Crystal	Symmetry	Theory	Bulk modulus K [GPa]
RbGaBiH	P3m1	DFT-PBEsol	23
RhCo6Al	P-6m2, hexagonal	PET-OMat-S (machine-learned potential)	106
In5AlNAs5	Cm, monoclinic	PET-OMat-S (machine-learned potential)	55
MgGeTeO6	P312, trigonal	DFT-PBEsol	131